Computed values

## ZrGeHf4O12 (I222)
r²SCAN results
enthalpy of mixing ΔH_mix from the C222 end members GeHf2O6 and ZrHf2O6: -0.266 meV per atom